Simulation summary

compound & symmetry & method & result \\
\hline
ferrous oxide & C2/c & r2SCAN+U & Λ$_{50}$ (r2SCAN+U phonon BTE, 300 K) 19.1 nm; 4-phonon to total scattering rate ratio τ$_{4ph}$⁻¹/τ$_{tot}$⁻¹ for heat-carrying modes (phonon BTE, r2SCAN+U, 300 K) 7.5 % \\
CrTi$_2$O$_5$ & P$\bar{1}$ & r2SCAN+U & Λ$_{50}$ (r2SCAN+U phonon BTE, 300 K) 60.2 nm; 4-phonon to total scattering rate ratio τ$_{4ph}$⁻¹/τ$_{tot}$⁻¹ for heat-carrying modes (phonon BTE, r2SCAN+U, 300 K) 3.1 %; fraction of bulk lattice thermal conductivity retained at a grain size of 50 nm (300 K, r2SCAN+U) 48.7 % \\